First-principles data

crystal & space group & system & functional & remark & result \\
\hline
MnPdAuZn & I-4m2 & 197Au Mössbauer spectrum & DFT (r2SCAN) & - & electric quadrupole splitting at the gold nucleus 0.24 mm/s; electric field gradient (EFG) Vzz at gold nuclei 2.31 ×10²¹ V/m²; EFG asymmetry parameter η at the Au site 0.08 \\
UB2O6 & C2/c & at 300 K & r2SCAN+rVV10 & - & κL 5.4 W m⁻¹ K⁻¹; phonon thermal conductivity κph in grains of size 100 nm 4.7 W m⁻¹ K⁻¹; lattice component of thermal diffusivity 2.6 mm²/s; heat-capacity-weighted anharmonic phonon linewidth as a percentage of frequency 2.2 \\
La2CoIrN & P4/mmm & 193Ir Mössbauer spectrum & DFT (r2SCAN) & - & electric quadrupole splitting at the iridium nucleus -0.07 mm/s \\
Sr2ErNpN4 & P2/m & - & r2SCAN shifted to the HSE06 gap & - & principal refractive index at 589 nm (axis inclined 31° to c) 2.63; refractive index n along [010] at λ = 589 nm 2.80; principal refractive index at 589 nm (13° from a) 2.83 \\
Ba2Ag2ZnO2Se2 & Cmce & - & HSE06 + spin-orbit coupling & - & S (undoped, τ ∝ 1/DOS, 900 K) -1051 μV K⁻¹ \\
Ba8Pt3Cu & R-3m & - & r2SCAN+rVV10 & - & electric field gradient (EFG) Vzz at platinum nuclei -4.62 ×10²¹ V/m²; EFG asymmetry parameter η at the Pt site 0.56 \\
PrMg2(110)/Y3Al5O12(110) junction & - & - & r2SCAN+rVV10 & this method failed a lab check: work of separation & ideal work of separation 2.13 J/m² \\
Cd3ZnO4 & Pmn21 & N on O's site, site 4b at 0.23 0.68 0.6 & r2SCAN with HSE06 band edges & - & unpaired electron number in the q = 0 state 1 \\